DFT results

Within rev-vdW-DF2, CH₃Cl* ⟶ CH₃* + Cl* at the Si-terminated (011) facet of PtSi (lattice constants b < a < c) (remark: not checked against measurements) is found to have a reaction energy (each species adsorbed separately) of -2.62 eV.

H on C's site in C (Fd-3m) (neutral, 1 unpaired electron, H relaxed off the site, 1e20 defects/cm³) was studied in HSE06 (partly with r²SCAN force constants) + T-matrix and Boltzmann transport (remark: the same calculation in r2SCAN missed its lab check; leaves out scattering by the defect's spin or reorientation; from a small supercell, whose images affect the defect strongly), where its mean phonon-defect scattering rate (4 THz) equals 0.58 ns⁻¹, its mean phonon-defect scattering rate (6 THz) equals 3.2 ns⁻¹, its mean phonon-defect scattering rate (8 THz) equals 12 ns⁻¹, its mean phonon-defect scattering rate (12 THz) equals 84 ns⁻¹, its mean phonon-defect scattering rate (16 THz) equals 180 ns⁻¹ and its mean phonon-defect scattering rate (24 THz) equals 120 ns⁻¹.

the formation of Al(CH₃CH(CH₂)CH₃)(Me-amd)* and CH₃CH(CH₂)CH₃* from the surface-bound amidinate complex Al(CH₃CH(CH₂)CH₃)2(Me-amd) on the Al/Co-terminated (110) facet of CoAl (Me-amd: N,N'-dimethylacetamidinate) was studied in rev-vdW-DF2 (remark: this method puts whole depositions too far uphill; the program warned about an electronic state), where its reaction energy (each species adsorbed separately) equals -0.54 eV.

the gas-phase ion-pair formation e⁻ + InMe2(PH3) → InMe(PH3)⁺ + CH3⁻ + e⁻ was studied in B2GP-PLYP-D3(BJ)//ωB97X-D3(BJ) (remark: not checked against measurements), where its thermochemical threshold energy at 0 K equals 7.91 eV.